Calculated properties

We ran PET-OMat-S (machine-learned potential) on In substituting for Ta (3-fold site) in Ta3AlC2 [P63/mmc] (1 in 24) and found that its substitution energy is 3.64 eV.

We ran DFT-r2SCAN on a neutral Ca-on-Sn antisite in Ca3Al4Sn2 [P31m] (54-atom cell) and found that its density of states within about 0.4 eV of the Fermi level is 0.337 states/eV per atom.

We ran DFT-PBEsol on a neutral vacant P site (next to 4 Al) in Al$_{5}$In$_{2}$P$_{2}$As$_{5}$ [No. 8] (supercell size: 42 atoms) (remark: doubtful) and found that its net spin moment of the cell is 0.500 μB and its largest spin moment on one atom is 0.052 μB.

When NbNi4Ag [F-43m] is calculated with DFT-PBEsol, the formation energy is -0.18 eV/atom.

We ran WC on the Pd$_{4}$As(101) surface [No. 114] (7.6 Å thick film) and found that its density of states within about 0.2 eV of the Fermi level is 0.618 states/eV per atom.

When the (001) surface of CoTeO3 [Pnma] (10.5 Å film) is calculated with r2SCAN+rVV10 (remark: not the ground state; doubtful: it includes the strain energy of another functional's geometry), the surface energy is 0.84 J/m2.

We ran DFT-HSE06 on Pd$_{5}$V$_{2}$ [No. 15] and found that its magnetic moment is 0.68 μB/atom.

We ran vdW-DF-cx on a Sn substitutional on Nb (site 1 of 4) in IrWNb$_{6}$ [No. 38] (1 of 24 replaced) (remark: doubtful: it includes the strain energy of another functional's geometry) and found that its substitution energy is 0.65 eV.

When InZn$_{3}$Pt$_{4}$Sr$_{2}$ [No. 115] is calculated with HISS, the density of states within about 0.4 eV of the Fermi level is 0.268 states/eV per atom.

When the Ag$_{3}$Te$_{2}$(001) surface [No. 113] (20.5 Å thick film) is calculated with MS-B86bl (remark: doubtful: it includes the strain energy of another functional's geometry), the surface energy is 0.16 J/m2.

When RbIBr$_{2}$ [No. 12] is calculated with r2SCAN+D3(BJ), the calculated band gap is 2.03 eV.

When a Ga substitutional on Sn in zinc blende Si$_{0.5}$Sn$_{0.5}$ (1 of 16 replaced) is calculated with DFT-HSE06, the calculated widest gap near the Fermi level is 1.042 eV and the calculated gap between filled and empty levels is 0.000 eV.